Computed values

Compound; Space group; System; Theory; Remark; Result
cubic In2O3; -; S substitutional on O (S_O), charge +3, spin 1/2, about C1 symmetry, nucleus: In with 5 O at 2.07 to 2.25 Å and 1 S at 2.63 Å, 2.63 Å from the atom with the most spin; HSE06 hybrid DFT; this charge is never the stable one; "NQCC of ¹¹⁵In 235 MHz; asymmetry parameter of the electric-field-gradient (EFG) tensor 0.23; Voronoi spin population of the atom -0.002 electrons; N_s↑ − N_s↓ in the atom's PAW sphere -0.004 electrons; p-orbital spin population in the atom's PAW sphere -0.004 electrons; N_d↑ − N_d↓ in the atom's PAW sphere 0.003 electrons"
GaInO4Zn; P2/m, #10; Mn substitutional on Ga (Mn_Ga), Ga and Zn ordered in rows, charge +1, spin 3/2, about Cs symmetry, nucleus: In with 6 O at 2.15 to 2.33 Å, 3.65 Å from the atom with the most spin; DD-PBE0 on HSE06 geometries; -; "NQCC of ¹¹⁵In 243 MHz; Voronoi spin population of the atom 0.003 electrons"